With HISS, we obtain for the oxygen vacancy (V_O) close to the interface of arsenic-terminated In0.5Ga0.5As(001) with Al2O3 (1.3 Å into the amorphous Al2O3 from interface 2, the lower As-terminated (001) face of In0.5Ga0.5As against Al2O3, at a site bonded to 3 Al, Fermi level at the VBM of In0.5Ga0.5As, against O2 molecules) (remark: one site in one model; includes a wider rearrangement of the stack; not converged with the cell's size; a lower structure may be missing; not checked against measurements) a formation energy (charge +2) of 4.84 eV.

Calculations on atomic H adsorbed on Rh(211) precovered with 9.4 CO per nm² (1.07 nm² cell) with RPBE//rev-vdW-DF2 (remark: the same calculation in rev-vdW-DF2 missed its lab check on clean surfaces) yield a formation energy (against H2(g)) of 0.03 eV and a change in adsorption energy from the clean surface (positive if weaker) of 0.46 eV.

With optB88-vdW//rev-vdW-DF2, we obtain for Al(CH3)2 on Al/Ni-terminated NiAl(110) with 1.2 iPr-dad nm⁻² preadsorbed (1.64 nm² cell, iPr-dad: 1,4-diisopropyl-1,4-diazabutadiene) (remark: the same calculation in rev-vdW-DF2 missed its lab check on clean surfaces) a formation energy (against Al(s), CH4(g) and H2(g)) of -0.10 eV.

With RPBE//rev-vdW-DF2, we obtain for adsorbed Ru(C2H5)Cl(CO)3 on Al/Ru-terminated RuAl(110) (remark: the same calculation in rev-vdW-DF2 missed its lab check; a ligand is bound by another atom than usual) a formation energy (against Ru(s), CH4(g), H2O(g), HCl(g) and H2(g)) of 5.49 eV.

With optB88-vdW//rev-vdW-DF2, we obtain for Co(CO)3 adsorbed on N-precovered (5.4 nm⁻²) Si-terminated CoSi2(111) (lateral cell area: 1.12 nm²) (remark: the same calculation in rev-vdW-DF2 missed its lab check on clean surfaces; the surface itself rearranges; the layer has a lower arrangement that the search missed; may include a further rebuilding of the surface; the layer is metastable) a formation energy (against Co(s), CH4(g), H2O(g) and H2(g)) of 3.48 eV.

With HSE, we obtain for an O vacancy in amorphous In-La oxide (In:La = 5:1) (mean over sites, Fermi level at the conduction band minimum, against ½O2) (remark: a learned potential made the glass; not checked against measurements; some of its traps are shallow in r2SCAN, and may ionise in a larger cell; at some sites another trap is over 1 eV lower) a formation energy (charge 0) of 3.68 eV.

Calculations on Ir(CH2CHCHCH2)Cp adsorbed on Ir(100) with rev-vdW-DF2 (remark: this method missed its lab check) yield a formation energy (against Ir(CH2CHCHCH2)Cp(g)) of -1.49 eV and a formation energy (against Ir(s), CH4(g) and H2(g)) of 9.91 eV.

Calculations on Hf(CH3O)(MeCp)2(CH3)(NH3) adsorbed on Hf/N-terminated HfN(100) with r2SCAN+rVV10//rev-vdW-DF2 (remark: the same calculation in rev-vdW-DF2 missed its lab check) yield a formation energy (against Hf(s), CH4(g), H2O(g), NH3(g) and H2(g)) of 8.84 eV.

Calculations on SiH2Cl* on Ni/Si-terminated NiSi(111) with 1.9 EtCp/nm² (lateral cell area: 1.54 nm²) with rev-vdW-DF2 (remark: this method missed its lab check on clean surfaces) yield a formation energy (against SiH4(g), HCl(g) and H2(g)) of -1.81 eV.

With r²SCAN, we obtain for a germanium vacancy close to the Ge(001)/Al2O3 interface (0.6 Å into the Ge from interface 1, the upper (001) face of Ge against Al2O3, at a site bonded to 2 Ge + 2 O, Fermi level at the VBM of Ge, against Ge) (remark: one site in one model; includes a wider rearrangement of the stack; the carrier is trapped on other atoms nearby; its rebonding leaves an atom further out short of a bond; not converged with the cell's size; not checked against measurements) a formation energy (charge -1) of 1.61 eV.

Calculations on O interstitial in amorphous InGaZnO4 (cooling rate 270 K/ps) (at a site where it sits at charge 0 as a peroxide ion, one O bonded to Zn at 1.94 and 1.98 Å, the other O to Zn at 1.93 Å and In at 2.15 Å, EF at the CBM, referenced to ½O2) with HSE (remark: a learned potential made the glass; not checked against measurements, and a related check on crystals missed; one site in one model; includes a lasting rearrangement of the glass) yield a formation energy (charge -2) of -0.61 eV.

With RPBE//rev-vdW-DF2, we obtain for Al(CH3)2* on Al/Co-terminated CoAl(110) precovered with 6.6 CO/nm² (lateral cell area: 0.91 nm²) (remark: the same calculation in rev-vdW-DF2 missed its lab check on clean surfaces) a formation energy (against Al(s), CH4(g) and H2(g)) of 0.71 eV.